Task: estimate the r2SCAN+rVV10 result for a free-standing (100) film of 8 cation layers cut from tetragonal (P42/nmc) HfO2 (indexed on a 3.6 × 3.6 × 5.2 Å cell, with 3 × (O added as a peroxide) on each face per 37 Å² cell) (remark: not checked against measurements; it may have no barrier to the lower form; only metastable).
Answer: mean bond length in cation plane 1 from the higher-E_vac surface 2.106 angstrom, mean bond length in cation plane 2 from the higher-E_vac surface 2.159 angstrom, mean bond length in cation plane 3 from the higher-E_vac surface 2.151 angstrom, mean bond length in cation plane 4 from the higher-E_vac surface 2.152 angstrom, mean bond length in cation plane 5 from the higher-E_vac surface 2.149 angstrom and mean bond length in cation plane 6 from the higher-E_vac surface 2.173 angstrom

Task: estimate the r2SCAN+rVV10 result for a free-standing (001) slab of antipolar orthorhombic (Pbca) Hf0.5Zr0.5O2 with 2 cation layers (hkl relative to a 10.0 Å × 5.2 Å × 5.1 Å cell, alternating Hf and Zr cation planes, unpassivated) (remark: not checked against measurements; the film left that phase as it relaxed, and what it became depends on the search).
Answer: mean bond length in cation plane 1 from the higher-E_vac surface 2.036 angstrom and mean bond length in cation plane 2 from the higher-E_vac surface 2.054 angstrom

Task: estimate the r2SCAN+rVV10 result for a free-standing rutile (P42/mnm) TiO2(101) slab with 6 cation layers (2×1 surface unit cell, area 50 Å², HCl adsorbed on both sides, 2 on each) (remark: not checked against measurements).
Answer: average bond distance in metal layer 1 counting inward from the surface (mean of top and bottom) 1.934 angstrom, average bond distance in metal layer 2 counting inward from the surface (mean of top and bottom) 1.942 angstrom and average bond distance in metal layer 3 counting inward from the surface (mean of top and bottom) 1.951 angstrom

Task: estimate the r2SCAN+rVV10 result for a free-standing (110) slab of polar orthorhombic (Pca21) ZrO2 with 6 cation layers (polar axis along c, clean surfaces) (remark: not checked against measurements).
Answer: average bond distance in metal layer 1 counting inward from the surface (mean of top and bottom) 2.075 angstrom, average bond distance in metal layer 2 counting inward from the surface (mean of top and bottom) 2.142 angstrom and average bond distance in metal layer 3 counting inward from the surface (mean of top and bottom) 2.145 angstrom

Q: What does r2SCAN+rVV10 give for a free-standing (-201) nanosheet of β-Ga2O3 (C2/m) containing 6 layers of cations (planes indexed in a 12.2 × 3.0 × 5.8 Å lattice, strained by -2% along both in-plane axes, bare surfaces) (remark: not checked against measurements)?
A: The average bond distance in metal layer 1 counting inward from the surface (mean of top and bottom) is 1.898 angstrom, the average bond distance in metal layer 2 counting inward from the surface (mean of top and bottom) is 1.916 angstrom and the average bond distance in metal layer 3 counting inward from the surface (mean of top and bottom) is 1.917 angstrom.

Q: What does r2SCAN+rVV10 give for a free-standing (0001) film of 6 cation layers cut from layered hexagonal (P63/mmc) GaN (bare slab, Miller indices for a 3.3 × 3.3 × 4.7 Å cell) (remark: not checked against measurements)?
A: The average bond distance in metal layer 1 counting inward from the surface (mean of top and bottom) is 1.933 angstrom, the average bond distance in metal layer 2 counting inward from the surface (mean of top and bottom) is 1.943 angstrom and the average bond distance in metal layer 3 counting inward from the surface (mean of top and bottom) is 1.941 angstrom.

Q: What does r2SCAN+rVV10 give for an isolated MgO(110) slab of 10 cation planes built from the B1 (Fm-3m) phase (both in-plane lattice parameters strained by +2%, bare faces) (remark: not checked against measurements)?
A: The average bond distance in metal layer 1 counting inward from the surface (mean of top and bottom) is 2.053 angstrom, the average bond distance in metal layer 2 counting inward from the surface (mean of top and bottom) is 2.094 angstrom, the average bond distance in metal layer 3 counting inward from the surface (mean of top and bottom) is 2.119 angstrom, the average bond distance in metal layer 4 counting inward from the surface (mean of top and bottom) is 2.113 angstrom and the average bond distance in metal layer 5 counting inward from the surface (mean of top and bottom) is 2.116 angstrom.